DFT results

* monoclinic HfO2 in P21/c, Ca on Hf's site next to S on O's site, charge -1, spin 1/2, on the O site with 3 Hf at a mean 2.08 Å, about C1 symmetry, nucleus: O with 3 Hf at 2.05 to 2.25 Å and 1 S at 2.35 Å, 2.35 Å from the atom with the most spin: r2SCAN on HSE06 geometries (remark: this charge is never the stable one; in a test radical the isotropic part was over 25% off the all-electron value) isotropic ¹⁷O hyperfine coupling a -66.5 MHz, axial ¹⁷O hyperfine coupling b (A∥ = a + 2b) -44.1 MHz
* monoclinic zirconia in P2_1/c, (C_O–Si_Zr) defect complex, charge +1, spin 1/2, on the O site with 4 Zr at a mean 2.21 Å, about C1 symmetry, nucleus: O with 3 Zr at 2.06 to 2.18 Å, 2.86 Å from the atom with the most spin: DD-PBE0 on HSE06 geometries (remark: this charge is never the stable one) isotropic ¹⁷O hyperfine coupling a -6.46 MHz, axial ¹⁷O hyperfine coupling b (A∥ = a + 2b) -1.54 MHz, quadrupole coupling eQVzz/h of ¹⁷O 1.00 MHz, net spin on the atom (in its Voronoi cell) 0.011 electrons